DFT results

Co at a (101̄2)[12̄10] STGB in hcp Ru, substituting for Ru, 5.84 solute atoms per nm² | r2SCAN | minimum Co-Ru distance 2.46 Å | d_min(Co-Co) 2.70 Å | net Bader charge of the Co solute atom 0.17 e | change in grain boundary normal expansion with respect to the clean boundary -0.20 Å